First-principles data

Calculations on hcp Fe [P63/mmc] with vdW-DF2 yield a DOS within ~0.2 eV of E_F of 1.429 states/eV per atom and an average band velocity magnitude at E_F of 3.337 10⁵ m/s. With DFT (LDA), we obtain for Ti2W3 [R-3m] a DOS within ~0.2 eV of E_F of 1.110 states/eV per atom. With DFT-PBEsol, we obtain for MgIrGa [I4mm] (+2% biaxial strain in the (001) plane) a DOS within ~0.2 eV of E_F of 0.488 states/eV per atom, an average band velocity magnitude at E_F of 3.509 10⁵ m/s, a strain energy E_s of 7.445 meV per atom and an average of the two in-plane principal stresses (tension taken as positive) of 3.533 GPa. Calculations on MnPt5 [Cmmm] with DFT-PBEsol yield a DOS within ~0.2 eV of E_F of 1.056 states/eV per atom, a spin polarization near the Fermi level of 22.37 %, a VRH shear modulus G of 91.61 GPa, a Hill-averaged Young's modulus of 245.6 GPa, a maximum spin magnetic moment on a single atom of 3.727 μ_B and a ν_VRH of 0.341. With vdW-DF, we obtain for SnLuLa₂N [P4/mmm, tetragonal] a DOS within ~0.2 eV of E_F of 0.852 states/eV per atom. Calculations on GaZnZr [F-43m, cubic] with DFT-r2SCAN yield a DOS within ~0.2 eV of E_F of 0.499 states/eV per atom, an average band velocity magnitude at E_F of 5.160 10⁵ m/s, a direction-averaged ω_p of 4.397 eV and a product of resistivity and electron mean free path, averaged over directions of 13.53 10⁻¹⁶ Ω m². With DFT (LDA), we obtain for Pt₃BaO₆ [Cmmm, orthorhombic] a DOS within ~0.2 eV of E_F of 0.292 states/eV per atom. Calculations on Ti2WIn [P4/mmm] (+2% uniaxial strain along [110]) with DFT-PBEsol yield a DOS within ~0.2 eV of E_F of 0.654 states/eV per atom, an average band velocity magnitude at E_F of 3.345 10⁵ m/s, a strain energy E_s of 4.152 meV per atom and a longitudinal stress in uniaxial tension (+) or compression (−) of 4.015 GPa. Calculations on NbPt3 [Pm-3m] (on the lattice of NbCo3) with DFT-PBEsol yield a DOS within ~0.2 eV of E_F of 0.942 states/eV per atom and an average band velocity magnitude at E_F of 3.624 10⁵ m/s. Calculations on Mg₂Cu₃Ni [P-3m1, trigonal] with DFT-PBEsol yield a DOS within ~0.2 eV of E_F of 0.530 states/eV per atom, a VRH shear modulus G of 32.57 GPa, a Hill-averaged Young's modulus of 87.87 GPa, a C11 of 156.0 GPa, a C12 of 65.29 GPa and a C13 of 54.94 GPa. Calculations on LaPtZn [P-6m2] with DFT (LDA) yield a DOS within ~0.2 eV of E_F of 0.622 states/eV per atom and an average band velocity magnitude at E_F of 4.793 10⁵ m/s. With OFR2, we obtain for Ag₄BaSb₂ [R-3m, rhombohedral] a DOS within ~0.2 eV of E_F of 0.154 states/eV per atom.